Computed values

When the reaction 4 PC8H18O3* → P2C16H34O5* + PC8H19O3* + PC8H17O3* + H2O* at a full inhibitor layer of octylphosphonic acid (bound by OctPO3H2 → PC8H18O3* + ½ H2; 5.0 per nm²) on clean TiN(100) surface (1.78 nm² cell) is calculated with transition-state theory on r2SCAN+rVV10 (remark: this method missed its lab check on layers' densities and losses; a higher saddle may lie on the way; faster ways of decomposing weren't searched; other bonds change too; the product can fall back, so it assumes a further step that takes 1 s; the products may lie far above their lowest places; the saddle may be that of another motion; with estimated vibrations), the base-10 logarithm of the per-site net rate in s⁻¹ at 150 °C, assuming no competing reactions is -15.7, the base-10 logarithm of the per-site net rate in s⁻¹ at 250 °C, assuming no competing reactions is -12.7, the base-10 logarithm of the per-site net rate in s⁻¹ at 350 °C, assuming no competing reactions is -10.7 and the base-10 logarithm of the per-site net rate in s⁻¹ at 450 °C, assuming no competing reactions is -9.2. We ran transition-state theory on rev-vdW-DF2//r2SCAN+rVV10 on HfCl4 adsorbed on a full inhibitor layer of imidazole (bound by imidazole → C3H3N2* + ½ H2; 6.1 per nm²), less one molecule per cell, on bare Cu(111) (1.48 nm² cell, gas at 10 Pa) (remark: not checked against measurements; with estimated vibrations) and found that its lg θeq for molecular adsorption at 250 °C, with no reactions considered is -6.5. We ran transition-state theory on optB88-vdW//r2SCAN+rVV10 on the reaction MoO2Cl2 → MoO2Cl* + Cl* at a full inhibitor layer of aniline (bound by aniline → C6H6N* + ½ H2; 4.0 per nm²) on Ru(0001) with O adatoms occupying 25% of the hcp hollow sites in a (2×2) array (1.76 nm² cell, gas at 10 Pa) (remark: not checked against measurements; from a constrained structure, not a true saddle; the inhibitors move aside, over an unknown barrier; the product can fall back, so it assumes a further step that takes 1 s; the top may be a constrained point on the way into the layer; with estimated vibrations) and found that its base-10 logarithm of the per-site net rate in s⁻¹ at 250 °C, assuming no competing reactions is -16.5, its base-10 logarithm of the per-site net rate in s⁻¹ at 400 °C, assuming no competing reactions is -15.8 and its base-10 logarithm of the per-site net rate in s⁻¹ at 550 °C, assuming no competing reactions is -15.3. We ran r2SCAN+rVV10 on pentakis(dimethylamido)tantalum adsorbed on a full inhibitor layer of aniline (bound by aniline → C6H6N* + ½ H2; 2.7 per nm²) on bare W(110) surface (1.48 nm² cell) (remark: not checked against measurements) and found that its ΔE_ads for the molecularly adsorbed state (negative = stable) is -1.03 eV. When the reaction O-H* + MoCl5 → O-MoCl4* + HCl at a full inhibitor layer of butanal (bound by butanal + H* → C4H9O*; 3.0 per nm²), less one molecule per cell, on hydroxylated monoclinic ZrO2 (-111) surface with a bridging OH density of 4.5 nm⁻² (1.33 nm² cell) is calculated with r2SCAN+rVV10, the partial charge of the reacting O atom at the transition state from Bader analysis is -1.10 e, the partial charge of the reacting H atom at the transition state from Bader analysis is 0.53 e, the partial charge of the reacting Mo atom at the transition state from Bader analysis is 2.18 e and the partial charge of the reacting Cl atom at the transition state from Bader analysis is -0.59 e. We ran r2SCAN+rVV10 on the reaction Ru(tmm)(CO)3 → Ru(tmm)(CO)2* + CO (Ru(tmm)(CO)3 = tricarbonyl(trimethylenemethane)ruthenium) at a full inhibitor layer of butanethiol (bound by BuSH + F* → C4H9S* + HF; 4.2 per nm²), less one molecule per cell, on amorphous HfO2 with 6.7 × 10¹⁴ F atoms/cm² (1.19 nm² cell) (remark: one patch of a glass that a learned potential made; the slab has a lower form) and found that its partial charge of the reacting F atom at the transition state from Bader analysis is -0.74 e, its partial charge of the reacting Ru atom at the transition state from Bader analysis is 0.89 e and its partial charge of the reacting C atom at the transition state from Bader analysis is 1.14 e. When the reaction O-H* + Ru(EtCp)(NC4H4) → O-Ru(EtCp)* + pyrrole (Ru(EtCp)(NC4H4) = (ethylcyclopentadienyl)(pyrrolyl)ruthenium) at a full inhibitor layer of (dimethylamino)trimethylsilane (bound by SiMe3(NMe2) + H* → SiC3H9* + C2H7N; 2.8 per nm²) on amorphous SiO2 surface bearing 4.1 OH groups per nm² (1.45 nm² cell, gas at 10 Pa) is calculated with transition-state theory on r2SCAN+rVV10 (remark: not checked against measurements; one patch of a glass that a learned potential made; the slab has a lower form; with estimated vibrations), the base-10 logarithm of the per-site net rate in s⁻¹ at 150 °C, assuming no competing reactions is -9.4, the base-10 logarithm of the per-site net rate in s⁻¹ at 250 °C, assuming no competing reactions is -6.9 and the base-10 logarithm of the per-site net rate in s⁻¹ at 350 °C, assuming no competing reactions is -5.3. When the reaction MoO2Br* + H2 → MoHO2* + HBr on amorphous WO3 with 4.1 OH per nm² (a model of tungsten's native oxide), carrying the product of O-H* + MoO2Br2 → O-MoO2Br* + HBr (1.46 nm² cell, gas at 10 Pa) is calculated with transition-state theory on HSE06-D3(BJ)//r2SCAN+rVV10 (remark: not checked against measurements; one patch of a glass that a learned potential made), the base-10 logarithm of the per-site net rate in s⁻¹ at 150 °C, assuming no competing reactions is -8.5, the base-10 logarithm of the per-site net rate in s⁻¹ at 250 °C, assuming no competing reactions is -6.1, the base-10 logarithm of the per-site net rate in s⁻¹ at 350 °C, assuming no competing reactions is -4.6 and the base-10 logarithm of the per-site net rate in s⁻¹ at 450 °C, assuming no competing reactions is -3.6.